Task: estimate the r2SCAN+rVV10 result for a free-standing (101) slab of polar orthorhombic (Pca21) Hf0.5Zr0.5O2 with 8 cation layers (polar axis c, Hf and Zr in alternate planes, 1×2 cell, with 1 × (F⁻ added on the positive face and O replaced by F on the negative face) per 74 Å² cell) (remark: not checked against measurements; includes the effect of the field from its faces' net charge).
Answer: area-normalized excess energy ΔE/2A (average of both faces, relative to the crystal and free HF and H2O at 0 K) 1.687 J/m^2, E_form referenced to monoclinic P21/c bulk and free molecular HF and H2O at 0 K 523.2 meV per cation and total-energy change from the pristine slab per charge pair introduced at the surfaces, with HF as reactant and H2O as product (negative = exothermic) -4.775 eV

Task: estimate the r2SCAN+rVV10 result for a freestanding ZrO2 membrane with (100) faces and 6 cation layers, derived from the centrosymmetric Pbcn polymorph (indexed on a 5.0 × 5.6 × 5.2 Å cell, in-plane lattice relaxed, with areas as cut, bare) (remark: not checked against measurements; the Pbcn crystal isn't quite a minimum; the film left that phase as it relaxed, and what it became depends on the search).
Answer: surface excess energy per unit area relative to the parent crystal, averaged over both sides 1.645 J/m^2, ΔE_tot w.r.t. the bulk P21/c phase 640.5 meV per cation and abs(E_vac(top face) − E_vac(bottom face)) 0.26 eV

Q: What does HSE06 on r2SCAN+rVV10 geometries give for a freestanding HfO2 membrane with (100) faces and 6 cation layers, derived from the centrosymmetric Pbcn polymorph (indexed on a 4.9 × 5.7 × 5.2 Å cell, at -3% biaxial strain, bare) (remark: not checked against measurements; the film left that phase as it relaxed, and what it became depends on the search)?
A: The slab excess energy over the equally strained bulk, divided by the combined area of both faces is 1.603 J/m^2, the total energy referenced to the zero-strain bulk monoclinic phase (space group P21/c) is 580.6 meV per cation and the abs(E_vac(top face) − E_vac(bottom face)) is 0.00 eV.